First-principles data

Compound & Space group & System & expt. & Theory & Result \\
\hline
KVO3 & Pbcm & - & density 2.9 g/cm³ (orthorhombic, directly measured) & r2SCAN+U & ρ_calc 2.92 g cm⁻³; energy relative to the most stable decomposition products -18 meV atom⁻¹ \\
PbCuAsO4 & P-1 & - & - & r2SCAN+U+rVV10 & ρ_calc 6.62 g cm⁻³; energy relative to the most stable decomposition products 7 meV atom⁻¹ \\
Rb5CuO2S & P4/mmm & - & - & r2SCAN+rVV10 & ρ_calc 3.44 g cm⁻³; energy relative to the most stable decomposition products 11 meV atom⁻¹; cohesive energy (E_coh) 3.08 eV atom⁻¹ \\
CaDy3Mn4Si4 & P4mm & - & - & r2SCAN meta-GGA & ρ_calc 6.12 g cm⁻³; energy relative to the most stable decomposition products 18 meV atom⁻¹; N(E_F) 0.58 per eV per atom \\
HfSe5 & Cmcm & - & - & r2SCAN meta-GGA & ρ_calc 5.81 g cm⁻³; energy relative to the most stable decomposition products 24 meV atom⁻¹; cohesive energy (E_coh) 3.92 eV atom⁻¹; N(E_F) 0.00 per eV per atom \\
ordered TbSe0.5S0.5 & I4_1/amd & - & - & r2SCAN meta-GGA & ρ_calc 7.87 g cm⁻³; energy relative to the most stable decomposition products 31 meV atom⁻¹; N(E_F) 0.42 per eV per atom \\
Zr2Co2Pb & P4/mbm & no spin & - & r2SCAN meta-GGA & ρ_calc 9.78 g cm⁻³; cohesive energy (E_coh) 4.88 eV atom⁻¹; N(E_F) 0.621 per eV per atom \\
Sr2RhHfO6 & P2_1/c & - & - & r2SCAN meta-GGA & ρ_calc 7.16 g cm⁻³; energy relative to the most stable decomposition products 0 meV atom⁻¹; cohesive energy (E_coh) 6.00 eV atom⁻¹ \\
Li4YGe2 & P4_2/mnm & - & - & r2SCAN meta-GGA & ρ_calc 3.52 g cm⁻³; energy relative to the most stable decomposition products 39 meV atom⁻¹; cohesive energy (E_coh) 3.13 eV atom⁻¹; N(E_F) 0.33 per eV per atom \\
TcRu2 & Cmcm & - & - & r2SCAN meta-GGA & ρ_calc 12.12 g cm⁻³; energy relative to the most stable decomposition products 9 meV atom⁻¹; cohesive energy (E_coh) 6.35 eV atom⁻¹; N(E_F) 0.81 per eV per atom \\
Tc2Fe3Si & I4_1/amd & - & - & r2SCAN meta-GGA & ρ_calc 8.63 g cm⁻³; energy relative to the most stable decomposition products 128 meV atom⁻¹; cohesive energy (E_coh) 5.28 eV atom⁻¹; N(E_F) 0.64 per eV per atom \\
Mg2Rh3P & P4_132 & - & - & r2SCAN meta-GGA & ρ_calc 7.22 g cm⁻³; cohesive energy (E_coh) 4.58 eV atom⁻¹; N(E_F) 0.135 per eV per atom \\
AgZn3V4O12 & R-3 & - & - & r2SCAN+U & ρ_calc 5.89 g cm⁻³; energy relative to the most stable decomposition products 127 meV atom⁻¹ \\
Sc5Si3 & P6_3/mcm & - & density 3.3 g/cm³ (Mn5Si3 type) & r2SCAN meta-GGA & ρ_calc 3.27 g cm⁻³; energy relative to the most stable decomposition products -89 meV atom⁻¹; cohesive energy (E_coh) 5.07 eV atom⁻¹; N(E_F) 0.60 per eV per atom \\
HfCo2Si2 & I4/mmm & - & - & r2SCAN meta-GGA & ρ_calc 8.96 g cm⁻³; energy relative to the most stable decomposition products -9 meV atom⁻¹; N(E_F) 0.41 per eV per atom \\
RbHS3 & P2_1 & - & - & r2SCAN+rVV10 & ρ_calc 2.51 g cm⁻³; energy relative to the most stable decomposition products 36 meV atom⁻¹; cohesive energy (E_coh) 3.01 eV atom⁻¹ \\